{"formula": "monoclinic HfZrCoP", "sg": "No. 6", "case": "superlattice period 1 + 1", "xc": "WC", "calculated energy gap [eV]": 0.00}
{"formula": "MnFeW2Si4", "sg": "Pmc21", "case": "2 + 2 superlattice", "xc": "MACE-MPA-0 (machine-learned potential)", "formation energy [eV atom⁻¹]": -0.09}
{"formula": "indium(II) telluride (InTe)", "case": "freestanding sheet", "xc": "PBE+D3(BJ)", "CBM depth below vacuum [eV]": 3.83}
{"formula": "WSSe", "case": "freestanding sheet", "xc": "HSE06@PBE", "remark": "doubtful", "CBM depth below vacuum [eV]": 3.64}
{"formula": "TaNbCTe", "sg": "Imm2", "xc": "PET-OMAD-S (machine-learned potential)", "average volume per atom [Å³/atom]": 16.2}
{"formula": "TaSe2", "case": "sheet, two layers, parallel, Se over Se", "xc": "DFT (LDA)", "density of states within about 0.2 eV of the Fermi energy [states/eV per atom]": 0.817}
{"formula": "tetragonal Ba2Sb", "sg": "No. 139", "xc": "PET-OMAD-S (machine-learned potential)", "formation energy [eV atom⁻¹]": -0.86}
{"formula": "CsSnBrI2 perovskite", "sg": "No. 123", "xc": "LAK", "conduction-band effective mass [m_0]": 0.07}